DFT results

PBE gives alpha-Ga4GeO8 (under 12 GPa pressure) an electron effective mass of 0.28 m_e.